Calculations on the (20-1) surface of NiCu10ZnGe4 (space group P21/m) (no spin) with DFT-r2SCAN yield a surface energy γ of 1.01 J/m2.
Calculations on the (110) surface of Ta3Re3O (space group Fd-3m) with DFT-r2SCAN yield a surface energy γ of 2.64 J/m2.
With DFT-r2SCAN, we obtain for the (001) surface of Ag3TaTe4 (space group I-42m) a surface energy γ of 0.01 J/m2.
Calculations on the (11-20) surface plane of Al3RuNi2La3 (space group P-62m) (spin-restricted) with DFT-r2SCAN yield a surface energy γ of 1.11 J/m2.
With DFT-r2SCAN, we obtain for the (01-11) surface of CrRu11AlGe11 (space group P3) a surface energy γ of 1.78 J/m2.
With DFT-r2SCAN, we obtain for the (10-12) surface plane of B2AsP (space group P3m1) (remark: may be polar) a surface energy γ of 1.88 J/m2.
With DFT-r2SCAN, we obtain for the (0001) surface of Al3RuO6 (space group R32) a surface energy γ of 1.63 J/m2.
Calculations on the (211) surface of MgZnPtO4 (space group Imma) with DFT-r2SCAN yield a surface energy γ of 1.59 J/m2.
With DFT-r2SCAN, we obtain for the (0001) surface of Sr5V3O13 (space group P-6) (remark: may be polar) a surface energy γ of 0.67 J/m2.
With r2SCAN+rVV10, we obtain for the (1 0 0) surface plane of NbPbO3F (space group P21/c) a surface energy γ of 0.39 J/m2.
With DFT-r2SCAN, we obtain for the (0 0 1) surface plane of Zr2SiAsSe2 (space group Pmmm) a surface energy γ of 0.58 J/m2.
Calculations on the (01-12) surface plane of CaFe2Sb2P6O24 (space group R-3) with r2SCAN+U (remark: may be polar) yield a surface energy γ of 1.08 J/m2.